PBEsol ΔSCF on r2SCAN+rVV10 geometries predicts that a B atom (bonded to 3 Cl, and to O of the surface) of intact adsorbed BCl3 on amorphous SiO2 after drying, with 1.4 free OH/nm² and exposed, strained Si centers (coverage 0.69 per nm²) (remark: its lab check passed, but had no case like this; one small patch, and a learned potential made the glass; the surface is metastable, as it has a lower form; at best metastable, as a reacted form is lower) has a B 1s binding energy (referenced to the vacuum level of the adsorbate-free surface, calibrated to one measured line) of 198.89 eV. PBEsol ΔSCF on r2SCAN+rVV10 geometries predicts that a B atom (in BCl2; bonded to 2 Cl, and to Si of the surface) of reacted BCl3 (split into BCl2 (on Si) and Cl (on Si)) on unpassivated silicon (100) in the p(2×2) tilted-dimer structure (coverage 0.85 per nm²) (remark: its lab check passed, but had no case like this; other products may be lower; less sure, as electrons probably drifted into a level that the hole pulls down) has a B 1s binding energy (referenced to the vacuum level of the adsorbate-free surface, calibrated to one measured line) of 196.21 eV. r2SCAN ΔSCF on r2SCAN+rVV10 geometries gives a B atom (bonded to 3 F, and to O of the surface) of intact adsorbed BF3 on hydroxylated m-HfO2(-111) slab with 2.3 singly coordinated and 2.3 bridge-bonded OH groups per nm² of surface (coverage 0.76 per nm²) (remark: its lab check passed, but had no case like this) a B 1s binding energy (referenced to the vacuum level of the adsorbate-free surface, calibrated to one measured line) of 199.53 eV.